DFT results

According to PET-OMAD-S (machine-learned potential), PbZn₂Y₂ [P4/mbm] has a lowest optical phonon at the zone centre (negative if imaginary) of 56.49 cm⁻¹. At the PBEsol level, Ag2ZnSiSSe3 [Cm] shows a lowest optical phonon at the zone centre (negative if imaginary) of 38.47 cm⁻¹. According to MEAM (force field), TiNi7 [P-6m2] has a lowest optical phonon at the zone centre (negative if imaginary) of 138.0 cm⁻¹. At the SevenNet-0 (machine-learned potential) level, CoCu3 [P4/nmm] shows a lowest optical phonon at the zone centre (negative if imaginary) of 53.77 cm⁻¹.